Q: What does r2SCAN+rVV10 give for the band of the scissor of CH2 bonded to C and Ru (mixed with the C-C stretch of CH2 bonded to C and Ru; 2 modes per cell) at the reacting site after the step Ru(dmbd)(CO)3 → Ru(dmbd)(CO)2* + CO* (dmbd = 2,3-dimethylbutadiene) on uncovered (111) face of aluminum (1.1 nm² cell) (remark: such values missed their lab check in r2SCAN+rVV10; the product may have lower forms)?
A: The harmonic vibrational frequency (intensity-weighted average) is 1503 cm^-1.

Task: estimate the r2SCAN+rVV10 result for the reaction Hf-O + NH3 → Hf-NH2 + H-O of one molecule with one Hf-O bond in vitreous La2Hf2O7 (at one 2.02 Å bond picked as typical, with the attacked Hf bonded to 6 O, and the leaving O to 2 Hf and 1 La at angles of 104° and 138° to the bond) (remark: this method missed its lab check on reaction energies; a learned potential made the glass; other bonds change too; the search is unsure in glasses with a metal; the attacked bond doesn't fully break).
Answer: reaction free energy (25 °C, 1 bar of each gas) 2.35 eV, reaction free energy (400 °C, 1 bar of each gas) 3.02 eV and reaction free energy (900 °C, 1 bar of each gas) 3.86 eV

Q: What does r2SCAN+rVV10 give for the etch step (*Si)2SiI2 → the surface without it + SiI2(g) (SiI2 leaving; once the site has reacted with 1 HI) on Si(100)-(2×1), with one H on each dimer atom (1.18 nm² cell)?
A: The change in supercell dipole along the outward surface normal, from the pre-reaction surface to the post-reaction surface free of gaseous products is 0.02 e Å.

Q: What does LDA on r2SCAN+rVV10 geometries give for a freestanding (100)-oriented antipolar Pbca Hf0.5Zr0.5O2 thin film with a thickness of 2 cation layers (indexed on a 10.0 × 5.2 × 5.1 Å cell, Hf and Zr in alternate planes, bare) (remark: not checked against measurements; it may have no barrier to the lower form; only metastable)?
A: The surface formation energy (mean of both faces) is 1.9 J/m^2, the excess energy over the monoclinic bulk crystal (space group P21/c) is 1586.5 meV per cation and the magnitude of the vacuum-level step across the film is 0.00 eV.

Task: estimate the transition-state theory on HSE06-D3(BJ)//r2SCAN+rVV10 result for the reaction Al(CH3)3(g) + H* → Al(CH3)2* + CH4(g) (exchange with a surface group; the molecule's C atom bonds to the surface group's H atom, and the rest of the molecule stays on the surface) at a surface N atom on H-terminated InN(000-1) (H on three top atoms in four, 1.30 nm² cell) (remark: not checked against measurements).
Answer: log k (base 10, s⁻¹) referenced to the adsorbed state, T = 400 °C 2.3, log k (base 10, s⁻¹) referenced to the adsorbed state, T = 550 °C 4.5 and log k (base 10, s⁻¹) referenced to the adsorbed state, T = 700 °C 5.9

Task: estimate the binary-encounter-Bethe (BEB) theory on G0W0 levels//ωB97X-D3(BJ) result for gaseous NbF4(NHMe) (name: tetrafluoro(methylamido)niobium) (remark: not checked against measurements).
Answer: total ionisation cross section σ_ion for 100 eV electrons 13.8 Å², total ionisation cross section σ_ion for 200 eV electrons 12.2 Å², total ionisation cross section σ_ion for 500 eV electrons 7.78 Å² and total ionisation cross section σ_ion for 1000 eV electrons 4.89 Å²

Task: estimate the ωB97M-V/SMD//B3LYP-D4 result for aqueous Si-N acid hydrolysis of Si(NH2)2(OH)-NHSiH3 (SiN cluster model) with H3O⁺ (1 further explicit water, etchant at 1 mol/L, associative path) (remark: this method missed its lab check; the change with temperature is unreliable; probably overstates the barrier, as another protonated group would leave first; with so few waters the barrier may be far off; ωB97M-V's Si-N barriers are far below those from measured etch rates).
Answer: ΔG‡ at 80 °C (maximum rise in G from the reactants or any prior minimum) 102.2 kJ mol⁻¹, log10(k_Eyring/s⁻¹) per bond at 80 °C with 1 mol/L etchant -2.3, ΔG‡ at 160 °C (maximum rise in G from the reactants or any prior minimum) 106.0 kJ mol⁻¹ and log10(k_Eyring/s⁻¹) per bond at 160 °C with 1 mol/L etchant 0.2

Task: estimate the r2SCAN-D4/SMD//B3LYP-D4 result for the aqueous oxidation of the Si-Si bond of SiH(SiH3)2-SiH3 (a cluster model of silicon) by HO2⁻ (no further explicit waters, etchant at 1 mol/L, multistep oxidation) (remark: this method missed its lab check; with so few waters the barrier may be far off).
Answer: ΔG‡ at 25 °C (maximum rise in G from the reactants or any prior minimum) 21.3 kJ mol⁻¹ and log10(k_Eyring/s⁻¹) per bond at 25 °C with 1 mol/L etchant 9.1

Task: estimate the r2SCAN ΔSCF on r2SCAN+rVV10 geometries result for a Cl atom (in Cl3Ti; bonded to Ti, and to Zr of the surface; Cl-Ti 2.38 Å, Cl-surface Zr 2.76 Å) of the adsorbed product of the step O-H* + TiCl4 → O-TiCl3* + HCl on monoclinic ZrO2(-111) hydroxylated to 4.5 bridged OH groups/nm² (coverage 0.75 per nm²) (remark: not checked against measurements; the product may have lower forms).
Answer: chemical shift ΔEb of the chlorine 2p3/2 binding energy relative to chlorine bonded to titanium in TiCl4 vapour -2.66 eV, Cl 2p3/2 binding-energy shift excluding final-state relaxation, relative to Cl bound to Ti in gaseous TiCl4 -1.54 eV and final-state term of ΔBE(Cl 2p3/2) vs. gas-phase TiCl4 (reference Cl bonded to Ti) -1.12 eV

Q: What does HSE06 give for Sn on Ge's site next to a vacancy of Si in zinc-blende SiGe (F-43m) (an ordered alloy, charge +1, spin 1/2, about Cs symmetry, nucleus: Si with 3 Ge at 2.39 to 2.44 Å and 1 Sn at 2.68 Å, 5.86 Å from the atom with the most spin) (remark: sensitive to the k-mesh; the isotropic part lacks core polarization)?
A: The ²⁹Si HFC Axx (principal value of smallest magnitude) is -45.7 MHz, the intermediate-magnitude principal value of the ²⁹Si hyperfine tensor is -46.3 MHz and the largest-magnitude principal component of A(²⁹Si) is -73.2 MHz.

Task: estimate the HISS result for an N dangling bond (backed by three Ga) with added OH near the interface of Al2O3 on GaN(0001) (1.3 Å into the GaN from interface 2, the N face, (000-1), of GaN against Al2O3) (remark: one site in one model; the site was built around H, so may be tight; a lower structure may be missing; its depth differs with its charge; not checked against measurements).
Answer: BE relative to a free OH radical (positive = bound), charge state 0 initial and final 2.08 eV, binding energy of OH (positive for bound) referenced to the free OH radical, EF at the valence-band maximum of GaN 2.08 eV, OH-radical binding energy, positive if bound, Fermi level at the gap center of GaN 1.84 eV and energy released on binding a free OH radical, EF at the CBM of GaN -0.19 eV

Task: estimate the r2SCAN+rVV10 result for perovskite BaZrO3 with 2 Gd for Ba and 1 Ba vacancy in 8 formula units (lowest arrangement found, stress-free, space group Pmm2) (remark: not checked against measurements; 4f levels left out).
Answer: oxygen character of the valence-band-edge states 0.96, fractional contribution of zirconium to the conduction band edge 0.83, fractional contribution of oxygen to the conduction band edge 0.10 and fractional contribution of barium to the conduction band edge 0.05

Q: What does HSE06 on r2SCAN geometries give for a Zn atom (neighbours O at 1.93, 1.96 and 2.07 Å; nearest metal Zn at 3.00 Å; 1.74 Å from the defect) at an O vacancy with one H 2.9 Å away (charge 0; as H on metal; the missing O was bonded to 1 Ga and 3 Zn; the metals nearest to the vacant site are Zn at 1.7 Å, Zn at 1.9 Å, Ga at 3.4 Å, Zn at 3.4 Å and Ga at 3.6 Å) in amorphous Ga-Zn oxide (Ga:Zn = 1:2) (remark: a learned potential made the glass; this form is never the stable one in HSE06)?
A: The s-channel spin population in the atom's projector augmented-wave sphere is 0.067 electrons, the p component of the local spin magnetization in the PAW sphere is 0.045 electrons and the d-orbital spin population in the atom's PAW sphere is 0.005 electrons.

Q: What does rev-vdW-DF2 give for an ordered monolayer of the amine C12H27N (R-NH2 → RNH2*, R = dodecyl) on rutile GeO2, clean (110) surface (3.74 molecules per nm², 2 per cell) (remark: not checked against measurements; sensitive to the slab's thickness)?
A: The per-molecule reaction energy ΔEr (from the uncoated surface and gaseous reactant, ΔEr < 0 favorable) is -2.43 eV and the SAM formation energy per area vs the unfunctionalized surface and gas-phase precursor (favorable when negative) is -9.1 eV/nm².

Task: estimate the r2SCAN+rVV10 result for the reaction I* + H* → HI(g) (recombinative desorption) at the two atoms of one dimer (Ge-I and Ge-H) on otherwise Cl-covered Ge(001)-2×1 (2.56 nm² cell) (remark: the saddle covers only part of the step).
Answer: ZPE correction to the barrier -0.07 eV

Q: What does r2SCAN on HSE06 geometries give for Ta on Hf's site next to Zr on Hf's site in monoclinic HfO2 (P21/c) (charge -1, spin 1, about C1 symmetry, nucleus: O with 2 Hf at 2.00 to 2.08 Å and 1 Ta at 2.12 Å, 2.12 Å from the atom with the most spin) (remark: in a test radical the isotropic part was over 25% off the all-electron value)?
A: The a_iso(¹⁷O) is -0.65 MHz and the ¹⁷O anisotropic HFCC A_aniso (A∥ = A_iso + 2A_aniso) is -1.56 MHz.

Q: What does r2SCAN+rVV10 on rev-vdW-DF2 geometries give for an ordered monolayer of the thiol C12H26S (R-SH → RS* + H*, R = dodecyl, H* on a surface anion) on bare (010) facet of the β polymorph of Ga2O3 (1.46 molecules per nm², 1 per cell) (remark: not checked against measurements; the uncoated surface has a lower, rebuilt form)?
A: The per-molecule reaction energy ΔEr (from the uncoated surface and gaseous reactant, ΔEr < 0 favorable) is -4.01 eV.

Task: estimate the HSE06 result for a Ga dangling bond (backed by three N) with added SH near the interface of Al2SiO5 on GaN(0001) (0.8 Å into the GaN from interface 1, the Ga face, (0001), of GaN against Al2SiO5) (remark: one site in one model; the passivant also bonds to other atoms; its depth differs with its charge).
Answer: total spin magnetic moment (q = 0) 0.00 μB

Q: What does HSE06+D3(BJ)//r2SCAN+rVV10 give for a 4-atom Zn cluster on bare GaAs(110) (unreacted with the surface) (remark: the same calculation in r2SCAN+rVV10 missed its lab check; may include a change of the surface itself; the flat form isn't level)?
A: The energy of the non-flat (heaped or upright) geometry referenced to the flat-lying geometry is 0.15 eV.

Task: estimate the optB86b-vdW on r2SCAN geometries result for dissolved Au in MoN (Pnma) (rich limits set by the pure elements or spontaneous vacancies, ignoring other compounds) (remark: the same calculation in r2SCAN missed its lab check; the perfect host can distort, which makes this less sure; this route is in doubt).
Answer: equilibrium activation energy for diffusion by the Mo vacancy mechanism, relative to its most stable site (Mo-rich limit) 3.38 eV and Q (V_Mo mechanism, equilibrium, N-rich, from the most stable site) 2.31 eV

Task: estimate the r2SCAN+rVV10//rev-vdW-DF2 result for the reaction Sc(MeCp)3* + H* → Sc(MeCp)2* + MeCpH* on Sc/Si-terminated ScSi(010) (axes c < a < b) (MeCpH: 1-methylcyclopentadiene) (remark: the same calculation in rev-vdW-DF2 missed its lab check; an adsorbed state has a lower form, perhaps behind a barrier; the saddle is only one stage's, and another may be higher; DFT didn't follow the whole path).
Answer: transition-state energy relative to the separately adsorbed reactants 1.24 eV

Task: estimate the PBEsol + non-self-consistent spin-orbit coupling on rescaled r2SCAN geometries result for an isolated 1.14 nm thick (110) slab of Si2 W1 (I4/mmm) (5 atomic layers, with 5.6 F atoms/nm² adsorbed in an ordered layer on the top face, 300 K, current along [1-1-1]) (remark: not checked against measurements; functionals differ widely on its moments).
Answer: ballistic conductance per unit width 6.39 G₀/nm, specific ballistic conductance Gb/A 0.436 ×10¹⁵ S/m², area-normalized ballistic conductance relative to bulk 2.66, (σ/τ)/(σ/τ)_bulk at equal constant τ 1.24 and ballistic conductance normalized to the clean-film value in the same crystallographic direction 1.08

Q: What does RPBE give for Si dangling-bond defect of the Si_2O≡Si type near the interface of HfO2 on Si(001) (0.6 Å into the Si from interface 2, the lower (001) face of Si against HfO2, total charge 0, reaction: Si• + H2 → Si-H + H) (remark: one path at one site in one model; the same calculation in HSE06 missed its lab check)?
A: The reaction energy for infinitely separated reactants and products is 1.19 eV.

Task: estimate the RPBE//rev-vdW-DF2 result for an adlayer of EtCp on Al-terminated Ni2Al3(10-11) (1.93 nm² cell) (remark: not checked against measurements).
Answer: mean reaction energy per adsorbate for forming the adlayer from CH4(g) and H2(g), at 0.5 nm⁻² 7.33 eV, mean reaction energy per adsorbate for forming the adlayer from CH4(g) and H2(g), at 1.0 nm⁻² 7.47 eV, mean reaction energy per adsorbate for forming the adlayer from CH4(g) and H2(g), at 1.6 nm⁻² 7.67 eV, mean reaction energy per adsorbate for forming the adlayer from CH4(g) and H2(g), at 2.1 nm⁻² 7.75 eV, mean reaction energy per adsorbate for forming the adlayer from CH4(g) and H2(g), at 2.6 nm⁻² 7.81 eV and mean reaction energy per adsorbate for forming the adlayer from CH4(g) and H2(g), at 3.1 nm⁻² 8.13 eV

Task: estimate the ωB97M-V/SMD//B3LYP-D4 result for the fourth transition state in the aqueous cleavage of the Si-N bond of Si(OSiH3)2(NH2)-NHSiH3 (a cluster model of silicon oxynitride) by two HF (3 further explicit waters, etchant at 1 mol/L, its parts already together, associative path; at this point: Si-N breaks).
Answer: Wiberg bond index of the Si–N bond to the leaving group 0.07, IAO partial charge of the central Si 1.93 e and charge of the departing N atom in the intrinsic atomic orbital basis -1.01 e

Task: estimate the HSE06 ΔSCF on r2SCAN+rVV10 geometries result for a surface Ti atom (bonded to 5 O, and to Cl of the adsorbate; 0.6 Å below the adsorbate-free surface's top heavy atom) beside reacted SiHCl3 (split into Cl2HSi (on O and Ti) and Cl (on Ti)) on clean anatase TiO2(101) (coverage 0.86 per nm²) (remark: its lab check passed, but had no case like this; other products may be lower; less sure for a transition metal in a compound).
Answer: Ti 2p3/2 binding energy shift relative to the substrate peak 0.15 eV

Q: What does harmonic transition-state theory on rev-vdW-DF2 give for splitting of BH2OC(CH3)(CHC(CH3)(O))* on Co(0001) into co-product adsorbates acetylacetonate (acac*) and BH2* (acac: acetylacetonate) (remark: this method missed its lab check on barriers; a lower, chelated state may have been missed)?
A: The lg(k_fwd/s⁻¹) at 200 °C is 4.2, the lg(k_fwd/s⁻¹) at 300 °C is 5.8 and the lg(k_fwd/s⁻¹) at 400 °C is 7.0.

Q: What does TASK give for W on Hf's site near the interface of amorphous HfO2 on amorphous SiO2 (0.3 Å into the amorphous HfO2 from interface 2, at a site bonded to 7 O) (remark: one site in one model; includes a wider rearrangement of the stack; not converged with the cell's size; the same calculation in HSE06 missed its lab check)?
A: The Fermi level above the amorphous HfO2 VBM at which charge states -1 and -2 have equal formation energy is 3.12 eV and the Fermi level above the amorphous HfO2 VBM at which charge states -2 and -3 have equal formation energy is 3.97 eV.

Task: estimate the RPBE result for Cd1 S1 (P6_3mc) (wurtzite structure, in shear on (0001) along [2-1-10], other stresses relaxed) (remark: the same calculation in r2SCAN missed its lab check).
Answer: ideal shear strength (ISS) taken as the first peak in true stress 3.10 GPa

Q: What does LC-ωPBE-D3(BJ)/SMD//B3LYP-D4 give for the aqueous cleavage of the Si-O bond of Si(OSiH3)(OH)F-OSiH3 (a cluster model of SiO2) by HF2⁻ with NH4⁺ (3 further explicit waters, etchant at 1 mol/L, its parts already together, associative path) (remark: this method missed its lab check; the change with temperature is unreliable)?
A: The log10 of the Eyring rate constant per bond (s⁻¹) at 80 °C and 1 M preassociated etchant is 4.4.

Task: estimate the r²SCAN result for an In atom (with a share of the trapped electrons; neighbours O at 2.28, 2.30, 2.31 and 2.40 Å; nearest metal Ga at 2.81 Å; 3.18 Å from the defect) at interstitial H (charge -1; as a hydroxyl; nearest metals Zn at 2.7 Å, Ga at 2.7 Å, Ga at 2.9 Å, In at 2.9 Å and Ga at 3.2 Å) in amorphous In-Ga-Zn oxide (In:Ga:Zn = 1:3:2) (remark: not checked against measurements; a learned potential made the glass; metals trap two of the electrons, and in HSE06 such forms are almost never as stable as charge +1; without the cell's charged background, about 0.2 eV higher per unit of positive charge; with the core hole its sign may differ).
Answer: initial-state indium 1s core-electron binding energy minus its mean value in the film without defects 0.26 eV and defect-induced initial-state shift in the In 1s binding energy of the same atom -0.17 eV

Task: estimate the PBEsol on rescaled r2SCAN geometries (VASP) result for Ga_C at the (111) intrinsic stacking fault in C (Fd-3m) (charge 0, with its carrier, as in a heavily doped crystal) (remark: not checked against measurements).
Answer: E_seg at the site nearest the fault plane, negative for binding -0.636 eV